Computed values

| compound | space group | theory | mean density of states in a window of roughly ±0.4 eV centred on E<sub>F</sub> [states/eV per atom] | G<sub>VRH</sub> [GPa] | isotropic Young's modulus in the Voigt–Reuss–Hill (VRH) scheme [GPa] | ω<sub>max</sub>(Γ) of the simulation cell [cm⁻¹] | excess enthalpy over a mechanical mixture of R3m CuGaTe<sub>2</sub> and R3m CuInTe<sub>2</sub> [meV per atom] | ν (Hill average) |
|---|---|---|---|---|---|---|---|---|
| monoclinic GaIn<sub>2</sub>Cu<sub>3</sub>Te<sub>6</sub> | #8 | DFT-PBEsol | 0.165 | 18.62 | 49.80 | 219.9 | 0.173 | 0.337 |